Calculated properties

AuAg2RbS2 (space group #15) by r2SCAN-L → mean electron effective mass 0.44 electron masses
mercuric sulfide (HgS) (space group #156) by HISS+SOC → mean electron effective mass 0.07 electron masses [experiment: HgS (β, F-43m): electron mass = 0.028 m_e]
Sn2SrBa2O7 (space group #139), at 5 GPa by DFT-PBEsol → mean electron effective mass 0.37 electron masses
VS2H (space group #160), ε_[1-100] = +1%, uniaxial by r2SCAN+D3(BJ) (remark: doubtful) → mean electron effective mass 1.01 electron masses